When a 2D form of titanium diselenide is calculated with PET-MAD-S 1.6 (machine-learned potential), the mean in-plane stiffness (2D Young's modulus) is 64.11 N/m.
We ran r2SCAN meta-GGA on tetragonal SrPbTi2O6 (#123) (-3% biaxial strain in (001), no Poisson relaxation) and found that its average nearest-neighbour interatomic distance is 2.074 Å, its shortest center-to-vertex distance in the Pb coordination polyhedron is 2.692 Å and its largest Pb–ligand distance in the first coordination shell is 2.765 Å.
When hcp ruthenium (under 6 GPa) is calculated with WC, the density of states N(E) averaged over approximately E_F ± 0.2 eV is 0.780 states/eV per atom and the average band velocity magnitude at E_F is 6.675 10⁵ m/s.
When MgZn2Se3 (Imm2) is calculated with WC, the average volume per atom is 24.3 Å³ per atom.
When orthorhombic NiRhF5 (#63) is calculated with r2SCAN meta-GGA, the largest single-site spin moment (m_max) is 1.770 μB.
We ran DFT (PBE) on orthorhombic SnGe2O6 (#21) (fixed SnSi2O6 cell) (remark: doubtful) and found that its average nearest-neighbour interatomic distance is 1.739 Å and its average distance from the Ge site to its 4 nearest neighbors is 1.717 Å.
We ran r2SCAN+D3(BJ) on cubic CsKTeCl6 (#216) and found that its electron effective mass m* is 0.67 m0.
We ran DFT (PBE) on trigonal InGa2P2As (#156) and found that its electron effective mass m* is 0.07 m0.
When tetragonal FeGa2Se4 (#121) is calculated with DFT (PBE), the calculated density is 4.863 g/cm3, the average nearest-neighbour interatomic distance is 2.439 Å, the a is 5.513 Å, the c lattice constant is 11.48 Å and the average distance from the Fe site to its 4 nearest neighbors is 2.429 Å.
When hexagonal YNi4Al (#187) (under biaxial strain of +1% in the (10-10) plane) is calculated with DFT (PBE), the density of states N(E) averaged over approximately E_F ± 0.2 eV is 0.713 states/eV per atom, the total energy per atom referenced to zero strain is 2.066 meV atom⁻¹ and the mean in-plane stress σ_∥ (positive = tensile) is 2.344 GPa.
We ran DFT (PBEsol) on tetragonal Sr2H2ClBr (#99) (applied [110]–[001] shear of +2.25%) and found that its total energy per atom referenced to zero strain is 0.724 meV atom⁻¹ and its shearing stress (τ) is 0.586 GPa.
We ran r2SCAN meta-GGA on tetragonal KLaHf2S6 (#123) and found that its lowest zone-centre optic mode frequency (negative when imaginary) is -94.48 cm^-1.
We ran r2SCAN meta-GGA on orthorhombic GeSc2SeTe3 (#44) (uniaxial strain ∥ [010]: -0.8%) and found that its a is 5.792 Å, its lattice parameter b is 5.772 Å and its calculated density is 5.323 g/cm3.
When Sc3In2N5 (R-3m) (-1.2% biaxial strain in the (0001) plane) is calculated with DFT (PBEsol), the a is 3.195 Å, the c lattice constant is 39.17 Å, the calculated density is 6.252 g/cm3, the average nearest-neighbour interatomic distance is 2.242 Å, the shortest center-to-vertex distance in the N coordination polyhedron is 2.222 Å and the largest N–ligand distance in the first coordination shell is 2.302 Å.
We ran PET-OMAD-S+D3(BJ) (machine-learned potential) on tetragonal CaSe2 (#139) and found that its average volume per atom is 23.3 Å³ per atom.
We ran HSEsol on orthorhombic GaAlPSb (#25) (fixed GaAlAsSb cell) (remark: doubtful: the step to a band edge, which was taken from another method's bands, may not hold here) and found that its calculated E_g is 0.81 eV.